Simulation summary

1. SiF₃CH₃* dissociation to CH₃* and SiF₃* on the mixed Ni/Si termination of NiSi(010) (b < a < c setting): harmonic transition-state theory on rev-vdW-DF2 (remark: this method missed its lab check on barriers; only an estimate, as no saddle converged) log10 of the forward rate constant in s⁻¹ at 200 °C 1.2, log10 of the forward rate constant in s⁻¹ at 300 °C 2.9, log10 of the forward rate constant in s⁻¹ at 400 °C 4.1, base-10 logarithm of the per-site reverse rate constant in s⁻¹ at 300 °C and unit coverages -1.8, log₁₀ of the surface reaction probability per collision from the gas phase at 300 °C -10.5
2. rutile TiO2 (P42/mnm), Fe on Ti's site, charge -1, spin 5/2, about D2h symmetry, nucleus: Ti with 6 O at 1.92 to 2.00 Å, 2.96 Å from the atom with the most spin, mean of 2 alike: HSE06 (remark: hardly checked against measurements for such a metal) ⁴⁷Ti Fermi contact term a_iso -0.50 MHz, dipolar hyperfine constant T for ⁴⁷Ti (A∥ = a_iso + 2T) -0.17 MHz
3. wurtzite GaN (P63mc), Fe on Ga's site next to interstitial F, net spin 3 μB at charge +1 and 4 μB at charge 0, in a metastable form at charge 0: HISS (remark: the same atoms are lower as another defect; may be a broken-symmetry spin state; the pair isn't bound at some charges; from an extrapolated curve; such barriers missed their lab check, and real ones can be far lower) classical e⁻ capture barrier (CCD curve crossing, q_initial = +1) 1.91 eV
4. Al(CH₃)₃ adsorbed on the CH₃-precovered (7.9 nm⁻²), Al/Rh-terminated RhAl(110) surface, surface cell area 1.01 nm²: rev-vdW-DF2 (remark: this method missed its lab check on clean surfaces; an adsorbed state may be short-lived) binding energy to the surface (negative if bound) -0.53 eV
5. polar orthorhombic (Pca21) HfO2 with Y on 12.5% of the cation sites and Mo on 6.25% of the cation sites, stress-free, one quasi-random Hf26Y4Mo2O64 cell: r2SCAN+rVV10 volume per cation site 33.83 Å3, average anion off-centring along the polar direction, relative to the fluorite sites 0.266 Å
6. gaseous BMe2(NH2), name: aminodimethylborane: binary-encounter-Bethe (BEB) theory on G0W0 levels//ωB97X-D3(BJ) (remark: not checked against measurements) Maxwellian electron-impact ionization rate coefficient at T_e = 2 eV 1.8e-16 m³/s, Maxwellian electron-impact ionization rate coefficient at T_e = 3 eV 1.8e-15 m³/s, Maxwellian electron-impact ionization rate coefficient at T_e = 5 eV 1.3e-14 m³/s, Maxwellian electron-impact ionization rate coefficient at T_e = 10 eV 7.5e-14 m³/s
7. orthorhombic molybdenum mononitride (MoN) (Pnma), vacancy-assisted Zr migration, on the Mo site, paired with a V_Mo, axes b < c < a: r2SCAN (remark: a structure wasn't relaxed in its final electronic state) Bader charge on Zr in the most stable configuration 2.13 e, magnetic moment of Zr in the lowest-energy state 0 μ_B, ground-state relaxation volume -0.8 Å3, shortest Zr–N interatomic distance in the most stable configuration 2.16 Å, shortest Zr–Mo interatomic distance in the most stable configuration 2.78 Å
8. Zn at an Ni site in a-Ni₅₀Zr₅₀, unweighted average over sites: RPBE on r2SCAN geometries (remark: not checked against measurements; a learned potential made the glass; only 2 sites gave a value) site-substitution energy against elemental bulk Zn and Ni 0.73 eV
9. interstitial H near the interface of amorphous Al2O3 on amorphous Si3N4, 0.5 Å into the amorphous Al2O3 from interface 2, bonded to 1 O at charge +1, bonded to 2 Al at charge -1: HISS (remark: one site in one model; a metastable level in HSE06; the H stays a proton, with its electrons on the stack's own atoms; its depth differs with its charge; the same calculation in HSE06 missed its lab check) (+1/0) charge transition level above the VBM of amorphous Si₃N₄ 2.96 eV, (0/-1) charge transition level above the VBM of amorphous Si₃N₄ 1.59 eV
10. structurally rearranged amorphous Si₃N₄ surface bearing NH₂ and NH groups, one impact of a neutral 25 eV He atom, impacting along the normal, with in-plane distances of 1.12 Å from N (4.2 Å below the surface top) and 0.41 Å from Si (5.2 Å below the surface top), at 0 K: r2SCAN molecular dynamics (remark: the pseudopotentials make the closest collision's repulsion too low; one trajectory, not a mean; a learned potential made the glass) largest kinetic energy acquired by a recoiling H atom of the target 0.97 eV
11. amorphous GaZnO_x (Ga/Zn = 1/1), Zn atom (with a share of the trapped electrons; neighbours O at 1.92, 2.22 and 2.30 Å; nearest metal Zn at 2.39 Å; 1.66 Å from the defect) at an O vacancy holding one H (charge -1; as H on metal; the missing O was bonded to 1 Ga and 3 Zn; nearest metals Zn at 1.7 Å, Ga at 1.7 Å, Zn at 1.8 Å, Zn at 2.1 Å and Zn at 3.7 Å): HSE06 ΔSCF on r2SCAN geometries (remark: not checked against measurements; a learned potential made the glass; it may ionize in a larger cell; metals trap two of the electrons; without the cell's charged background, about 0.2 eV higher per unit of positive charge) zinc 2p core-level binding energy minus its mean value in the film without defects -0.62 eV
12. polar o-HfO₂ co-doped on the cation sublattice with Y (9.38%) and V (9.38%), stress-free, single Hf₂₆Y₃V₃O₆₄ special quasirandom structure, lowest-barrier path found without constraints for polarization reversal in 32 formula units: HSE06 on r2SCAN+rVV10 geometries (remark: not checked against measurements; the path passes a structure below both polar states) polarization switching barrier 17.9 meV per formula unit
13. bare (110) face of InP, reaction Si2H6(g) → SiH3* + SiH3* (dissociative adsorption; SiH3 goes to the In atom and SiH3 to the P atom) at two top atoms that face each other across a trough (bare In and bare P), 1.47 nm² supercell: r2SCAN+rVV10 TS bond length of the new Si-In bond 2.93 Å, TS bond length of the new Si-P bond 2.56 Å, Si-Si distance at the transition state (a bond that the reaction breaks) 2.59 Å
14. reactant complex of the gas-phase abstraction Ir(Me-amd)(CO)2 + H → Ir(CH3NC(CH2)NCH3)(CO)2 + H2, doublet; Me-amd: N,N'-dimethylacetamidinate: ωB97X-D3(BJ) carbon–hydrogen distance for the bond that the reaction cleaves 1.10 Å, MBO(C–H) for the bond broken during the reaction 0.94, H–H distance (bond formed in the reaction) 4.22 Å, H–H Mayer bond order (bond formed in the reaction) 0.00
15. corundum (aluminum oxide), Ca(Al)-Zr(Al) pair, charge +2, spin 1, about C1 symmetry, nucleus: O with 3 Al at 1.86 to 1.93 Å, 1 Ca at 2.14 Å and 1 O at 2.14 Å, 2.14 Å from the atom with the most spin: r2SCAN on HSE06 geometries (remark: in a test radical the isotropic part was over 25% off the all-electron value) ¹⁷O hyperfine coupling (A_xx + A_yy + A_zz)/3 -40.0 MHz, anisotropic ¹⁷O hyperfine coupling constant b (A∥ = a + 2b) -32.4 MHz
16. tungsten (W) (Im3̄m), ordered substitutional alloy with Sc occupying 1/16 of the W sites, W₁₅Sc cell in Pm-3m, no net charge, uniaxial-stress tension in [100], other stress components zero: r2SCAN transverse strain perpendicular to the loading direction and to [010] at 1% tensile strain -0.3 %, transverse strain perpendicular to the loading direction and to [010] at 2.5% tensile strain -0.7 %, transverse strain perpendicular to the loading direction and to [010] at 5% tensile strain -1.3 %, transverse strain perpendicular to the loading direction and to [010] at 7.5% tensile strain -2.0 %, transverse strain perpendicular to the loading direction and to [010] at 10% tensile strain -2.7 %, transverse strain perpendicular to the loading direction and to [010] at 12.5% tensile strain -3.4 %